Computed values

compound	space group	case	functional	remark	result
baddeleyite-type hafnium oxide	-	Lu-Ti pair (Lu_Hf–Ti_Hf), charge 0, spin 1/2, about C1 symmetry, nucleus: O with 1 Ti at 2.08 Å and 2 Hf at 2.23 to 2.27 Å, with the most spin	PBEsol on HSE06 geometries	-	isotropic ¹⁷O hyperfine coupling a -21.0 MHz; axial ¹⁷O hyperfine coupling b (A∥ = a + 2b) -74.0 MHz; quadrupole coupling eQVzz/h of ¹⁷O -7.15 MHz; net spin on the atom (in its Voronoi cell) 0.508 electrons
quartz (silica)	P3_221	Zr-vacancy pair (Zr_Si–V_O), μ_tot(q = 0) = 0 μB, μ_tot(q = -1) = 1 μB	HSE06	-	transition level above valence band (0/-1) 6.76 eV; transition level below conduction band (0/-1) 1.06 eV
InPd2	Pnma	-	r2SCAN + SOC + Boltzmann transport	the same calculation in r2SCAN missed its lab check	phonon-limited resistivity at 295 K (along a) 24.7 μΩ cm; phonon-limited resistivity at 295 K (along b) 10.4 μΩ cm; phonon-limited resistivity at 295 K (along c) 7.52 μΩ cm; phonon-limited resistivity at 295 K (averaged over directions) 11.1 μΩ cm
dimolybdenum carbide	Pbcn	vacancy-mediated Os diffusion, replacing molybdenum, paired with a molybdenum vacancy, with a < c < b	r²SCAN	-	Bader charge of Os (in the lowest state) 0.01 e; magnetic moment of Os (in the lowest state) 0 μB; relaxation volume (in the lowest state) -5.7 Å³; shortest Os-C distance (in the lowest state) 2.06 Å
bare (0001)-oriented cobalt surface	-	C atom (in CH3Al; bonded to 3 H and Al) of reacted AlMeCl2 (split into CH3Al (on Co) and 2 × Cl (on Co)), adsorbed at a surface density of 1.19 × 10¹⁴ per cm²	r2SCAN on r2SCAN+rVV10 geometries	other products may be lower	Bader charge of C (ground state) -0.79 e
the reaction Ir(hfac)(CO)* → Ir(CO)* + hfac* on Ir(100)	-	hfac: hexafluoroacetylacetonate	harmonic transition-state theory on RPBE//rev-vdW-DF2	the barrier may be too low, as DFT didn't follow the whole path	log10 of the backward rate constant in s⁻¹ (300 °C, per site at unit coverages) 4.1
polar o-Hf0.75Zr0.25O2 with 3.12% of the cations replaced by Si	-	fully relaxed, one Hf23Zr8SiO64 SQS, uniform shift-across (SA) switching path through Pbcm, O passing through the cation planes	r2SCAN+rVV10	-	volume per cation site (at the transition state) 32.48 Å³; calculated band gap (at the transition state) 4.5 eV
tetragonal strontium titanate	I4/mcm	Re dopant on a Ti site, charge +2, spin 1/2, about C1 symmetry, nucleus: O with 1 Re at 1.85 Å, 1 Ti at 2.16 Å and 2 Sr at 2.71 to 2.75 Å, 1.85 Å from the atom with the most spin	PBEsol on HSE06 geometries	some of the distortion may be the host's own	isotropic ¹⁷O hyperfine coupling a 0.75 MHz; axial ¹⁷O hyperfine coupling b (A∥ = a + 2b) -1.13 MHz; quadrupole coupling eQVzz/h of ¹⁷O -0.66 MHz; net spin on the atom (in its Voronoi cell) -0.009 electrons